Task: estimate the PBE+D3(BJ) result for HfSSe (No. 6).
Answer: mean electron mass 0.45 electron masses

Task: estimate the MACE-MPA-0 (machine-learned potential) result for ordered Hg0.5Zn0.5Se0.5Te0.5 (No. 3).
Answer: volume 27.3 Å³ per atom

Task: estimate the PBEsol+D3(BJ) result for AlBiO3 (R-3) (+1.2% biaxial strain in the (0001) plane).
Answer: theoretical smallest direct gap 3.159 eV

Task: estimate the DFT-LDA result for SeTeW (No. 187) (P-6m2 configuration, 7% heteroatomic pairs) (remark: doubtful: it includes the strain energy of another functional's geometry).
Answer: energy of formation -0.32 eV per atom

Q: What does MACE-MPA-0 (machine-learned potential) give for B3InP4 (No. 215)?
A: The energy of formation is 0.05 eV per atom.

Q: What does DFT (PBE) give for Ru4Ge3Si (R3)?
A: The volume is 14.3 Å³ per atom.

Task: estimate the HSE06@PBE result for H4K2Pt (No. 139) (uniaxially strained by -0.8% along [100]).
Answer: theoretical band gap 3.82 eV

Task: estimate the GW (G₀W₀@PBE) result for rubidium chloride (No. 225) (lattice parameters set to RbBr values).
Answer: theoretical band gap 7.52 eV
In the lab, unstrained RbCl (rocksalt, Fm-3m) shows a band gap of 8.2 eV (80 K, direct, Γ15(3/2)-Γ1 interband threshold, optical absorption).